Relaxed structures from a DFT study of the gas-phase abstraction Rh(MeCp)(chd) + F → Rh(cyclo[CH2CHCHCHCHCH])(MeCp) + HF; chd: 1,3-cyclohexadiene

They can include metastable forms and fragments. Learned potentials proposed many of the starting structures.

The products' complex (12 C, 1 F, 15 H and 1 Rh atoms, doublet), relaxed in ωB97X-D3(BJ):
29
pbc="F F F"
Rh -0.063 -0.51 -0.058
C -2.55 1.656 -0.705
H -1.852 2.504 -0.71
H -3.361 1.88 -1.418
H -2.996 1.576 0.298
C -1.856 0.381 -1.088
C -2.22 -0.934 -0.686
H -3.015 -1.184 0.018
C -1.337 -1.861 -1.324
H -1.358 -2.945 -1.212
C -0.466 -1.128 -2.182
H 0.306 -1.551 -2.824
C -0.757 0.259 -2.018
H -0.304 1.082 -2.57
C 0.779 -1.612 1.558
H 0.353 -2.571 1.858
C 2.113 -1.589 0.94
H 2.516 -2.535 0.566
C 2.827 -0.446 0.807
H 3.825 -0.476 0.359
C 2.281 0.877 1.278
H 2.528 1.665 0.55
H 2.775 1.178 2.225
C 0.771 0.792 1.456
H 0.272 1.737 1.698
H 0.544 1.827 -0.594
C 0.212 -0.396 2.022
H -0.698 -0.391 2.627
F 0.731 2.716 -0.872

The reactants' complex (12 C, 1 F, 15 H and 1 Rh atoms, doublet), relaxed in ωB97X-D3(BJ):
29
pbc="F F F"
Rh 0.186 0.021 0.425
C 0.602 -2.184 2.804
H 1.277 -2.481 3.622
H -0.435 -2.307 3.144
H 0.757 -2.86 1.95
C 0.858 -0.765 2.392
C -0.005 0.354 2.625
H -0.962 0.321 3.144
C 0.57 1.484 1.974
H 0.152 2.49 1.947
C 1.841 1.087 1.423
H 2.538 1.735 0.893
C 2.026 -0.29 1.706
H 2.869 -0.906 1.394
C 0.62 0.969 -2.422
H 1.588 1.388 -2.712
C -0.008 1.469 -1.183
H 0.385 2.401 -0.769
C -1.282 1.028 -0.809
H -1.863 1.65 -0.12
C -2.094 0.16 -1.748
H -2.781 0.849 -2.276
H -2.722 -0.535 -1.172
C -1.264 -0.635 -2.772
H -0.997 -1.607 -2.327
H -1.871 -0.846 -3.668
C 0.023 0.03 -3.171
H 0.516 -0.324 -4.084
F -0.527 -1.697 -0.209
